Calculated properties

According to r2SCAN+rVV10//rev-vdW-DF2, Ti(C6H6) adsorbed on Si-terminated C54 TiSi2(111) with 17.6 × 10¹⁴ atoms/cm² of predeposited Si (1.82 nm² surface supercell) (remark: the same calculation in rev-vdW-DF2 missed its lab check on clean surfaces; the surface itself rearranges; the layer rearranges into a lower form than its reference; an adsorbed state may be short-lived; the layer is metastable) has a formation energy relative to Ti(s), CH4(g) and H2(g) of 4.77 eV. According to r2SCAN, an O atom (bonded to 1 In and 2 Ga; 3.87 Å from the defect) at an O vacancy (charge +2; the missing O was bonded to 3 In and 1 Zn; nearest metals Zn at 1.7 Å, In at 2.2 Å, In at 2.3 Å, Ga at 3.1 Å and Ga at 3.3 Å) in InGaZnO4 in the amorphous state (remark: not checked against measurements; a learned potential made the glass; includes a lasting rearrangement of the glass; without the cell's charged background, about 0.2 eV higher per unit of positive charge; with the core hole its sign may differ) has an O 1s BE shift (initial state only) vs. mean O BE of the defect-free film of 0.17 eV and an initial-state ΔBE(O 1s) vs. the same atom without the defect of 0.29 eV. At the HSE06-D3(BJ)//r2SCAN+rVV10 with a CCSD(T) cluster correction level, the etch step (*O)SiF3 + CF2(g) → SiF3-CF2-*O (CF2 inserting into the Si-O back bond; once the site has reacted with 2 HF) on SiO2(101) (α-cristobalite, 4.9 F/nm²) (1.63 nm² supercell) (remark: r2SCAN+rVV10 missed its lab check on barriers) shows an intrinsic activation barrier (referenced to the adsorbed reactants) of 1.31 eV, a transition-state energy relative to the separated reactants of 0.88 eV and an Ea,rev of 1.51 eV. At the PBEsol on HSE06 geometries level, an O–vacancy defect pair (O_{C}–V_{C}) in 4H-CSi (4H polytype, charge +1, spin 1/2, on the hexagonal site of C and the quasi-cubic site of C, about Cs symmetry, nucleus: C with 4 Si at 1.87 to 2.03 Å, 3.42 Å from the atom with the most spin, mean of 2 alike) shows an isotropic ¹³C hyperfine coupling constant of 31.2 MHz, a b(¹³C) (where A∥ = a + 2b) of 5.00 MHz and a ∫(ρ↑ − ρ↓) dV over the atom's Voronoi cell of 0.052 electrons. According to scalar-relativistic r2SCAN, an isolated pair of neutral Tc and In atoms (lowest electronic state found, classical scattering by the repulsive part of the potential, by centre-of-mass energy) (remark: not checked against measurements) has a σMT(E = 100 eV) of 5.23 Å², a σMT(E = 300 eV) of 3.29 Å², a σMT(E = 1000 eV) of 1.86 Å² and a σMT(E = 3000 eV) of 1.02 Å². According to CCSD(T)//ωB97X-D3(BJ), the SnFBr + F⁻ channel of DEA to gaseous SnF2Br (remark: not checked against measurements) has a thermodynamic threshold energy at 0 K of -0.53 eV. At the r2SCAN-D4//ωB97X-D3(BJ) level, the gas-phase dissociative electron attachment e⁻ + SiH3Et → SiH2Et + H⁻ (remark: not checked against measurements) shows a thermodynamic threshold energy at 0 K of 3.06 eV. According to B3LYP-D4/C-PCM, the intermediate in the aqueous cleavage of the Si-Si bond of SiF3-SiH3 (a cluster model of silicon) by HF (3 further explicit waters, etchant at 1 mol/L, associative path; at this point: adduct) has a distance between the central Si and the leaving Si of 2.344 angstrom. According to RPBE//rev-vdW-DF2, N* on Al/Ir-terminated IrAl(110) (remark: the same calculation in rev-vdW-DF2 missed its lab check) has a ΔEf [NH3(g)/H2(g) reference] of 1.41 eV. At the ωB97M(2)//PBE0-D3(BJ) level, the gas-phase reaction SiH3N(C(CH3)(NCH3))(CH3) → HMe-amd + SiH2 (HMe-amd: N,N'-dimethylacetamidine) (remark: not checked against measurements) shows a 298 K enthalpy of reaction of 275.7 kJ/mol. According to HSE06 on r2SCAN geometries, an O atom (bonded to 2 In, 1 Ga and 1 Zn at 1.85 to 2.25 Å) in amorphous In-Ga-Zn oxide (In:Ga:Zn = 4:2:3) (defect-free, quenched sample 5) (remark: such values missed their lab check; a learned potential made the glass) has a ¹⁷O C_Q of -2.12 MHz. At the r2SCAN+rVV10 level, one H2 molecule in Ta2O5 in the amorphous state (guest at the saddle point in one glass model's migration bottleneck, inside a ring with 8 Ta and 8 O members, centred 1.5 Å from the nearest atom before gas insertion, tightest contact H to O 1.86 Å) (remark: a learned potential made the glass; bonds of the glass change; a lower path may be missing; the top is approximate, as no saddle converged) shows a net charge of the molecule from Bader analysis of 0.04 e, an intramolecular bond length of 0.768 angstrom, a largest atomic displacement u_max (glass atoms only) of 1.30 angstrom and a ΔE_strain of the amorphous host of 0.76 eV. According to DD-PBE0 on r2SCAN+rVV10 geometries, (Ga, Li) co-doped anatase TiO2 (1 Ga_Ti + 1 Li_i in 8 f.u.) (relaxed to zero stress, lowest-energy configuration sampled, SG P222) (remark: not checked against measurements) has a theoretical energy gap of 3.5 eV. At the r2SCAN with semicore states level, an O atom (bonded to 3 In at 2.04 to 2.19 Å) in amorphous In-Ga-Zn-O (In:Ga:Zn = 3:1:2) (defect-free, melt-quenched sample 7) (remark: such values missed their lab check; a learned potential made the glass) shows a ¹⁷O C_Q of 2.52 MHz. At the B2GP-PLYP-D3(BJ)//ωB97X-D3(BJ) level, the gas-phase ion-pair formation e⁻ + Pt(MeCp)Me3 → Pt(MeCp)Me2⁺ + CH3⁻ + e⁻ (remark: not checked against measurements) shows a thermodynamic threshold energy at 0 K of 8.89 eV. At the RPBE//rev-vdW-DF2 level, Al-terminated Al3Ta(110) slab carrying adsorbed Al(CH3CH(CH2)CH3)Br2 (remark: the same calculation in rev-vdW-DF2 missed its lab check) shows an Ead (negative = bound) of -0.98 eV and a formation energy ΔEf with respect to solid aluminum and gaseous HBr, CH4 and H2 of 0.07 eV. At the r2SCAN+rVV10//rev-vdW-DF2 level, dissociation of adsorbed H2 into 2 adsorbed H atoms on Mo(110) at a Br precoverage of 6.2 nm⁻² (1.12 nm² surface supercell) (remark: not checked against measurements) shows a reaction energy at infinite separation of the adsorbed species of -1.12 eV. According to PBE0-D3(BJ), gaseous WCl5(NH3) has a molecular dipole of 4.43 D, a HOMO level of -6.60 eV, a theoretical frontier orbital energy gap of 2.38 eV, a zero-point vibrational correction of 120.9 kJ/mol, an absolute entropy at 298 K (standard state) of 466 J/(mol K) and a harmonic wavenumber of the strongest infrared band of 1259 cm-1. According to transition-state theory on rev-vdW-DF2//r2SCAN+rVV10, the reaction [C5HF6O2]* + MoO2Cl2 → Cl* + [C5HF6O2]MoO2Cl at a full inhibitor layer of hexafluoroacetylacetone (enol) (bound by Hhfac + OH* → C5HO2F6* + H2O; 2.7 per nm²), less one molecule per cell, on amorphous Al2O3 film surface with an areal OH density of 7.2/nm² (surface cell area 1.11 nm², p = 10 Pa) (remark: not checked against measurements; from a constrained structure, not a true saddle; one patch of a glass that a learned potential made; the constraint may raise the top; the products lie above the transition state; the slab has a lower form; with estimated vibrations) has a common logarithm of the net per-site reaction rate in s⁻¹ at 250 °C, competition from other reactions ignored of -11.4, a common logarithm of the net per-site reaction rate in s⁻¹ at 400 °C, competition from other reactions ignored of -9.5 and a common logarithm of the net per-site reaction rate in s⁻¹ at 550 °C, competition from other reactions ignored of -8.2. According to r2SCAN+rVV10 with PBEsol's Born charges and ε∞, a superlattice built from repeated rutile TiO2/SnO2 (100) bilayers (3 and 1 cation planes in turn, stress-free, space group P2, the ideal rutile cell's axes, single domain at 0 K and fixed strain) (remark: this method missed its lab check; functionals disagree on whether it's polar; the cell is polar, so this may be a frozen ferroelectric's response; undoped rutile TiO2 comes out much too soft) has a lowest principal static dielectric constant of 39.3, an intermediate principal static dielectric constant of 65.4 and an ε_static (largest eigenvalue) of 580. At the HSE06 level, wurtzite ZnO with Na on 16.7% of the cation sites and Al on 16.7% of the cation sites (stress-free, one quasi-random Zn32Na8Al8O48 cell) (remark: the same calculation in r2SCAN+rVV10 missed its lab check) shows a high-frequency dielectric constant perpendicular to the c axis of 3.30 and an ε∞ (E ∥ c) of 3.37. According to B2GP-PLYP-D3(BJ)//ωB97X-D3(BJ), the gas-phase dissociative ionization e⁻ + SeCl(OEt) → Se(OEt)⁺ + Cl + 2 e⁻ (remark: not checked against measurements) has a thermodynamic threshold energy at 0 K of 11.05 eV. According to r2SCAN+rVV10, monoclinic (P21/c) ZrO2 where Al and Ce occupy 6.25% and 3.12% of the cation sites and compensating vacancies occupy 1.56% of the O sites (zero external stress, random alloy modelled by one Zr29Al2CeO63 SQS) (remark: not checked against measurements) has an energy above the polar orthorhombic phase (Pca2_1) of -24.2 meV per formula unit. At the ωB97X-D3(BJ) level, gaseous Co(OH)⁺ (quartet, cation of: hydroxocobalt) shows a ZPE correction of 0.325 eV.